Calculated properties

Within DFT-r2SCAN, B solute at the fcc Rh Σ5 (001) twist grain boundary (most stable site, one solute atom per 0.72 nm²) is found to have a smallest B-Rh spacing around the B solute of 2.07 Å, a net Bader charge of the B solute of 0.21 e and a Voronoi cell volume of the B solute of 9.4 Å^3.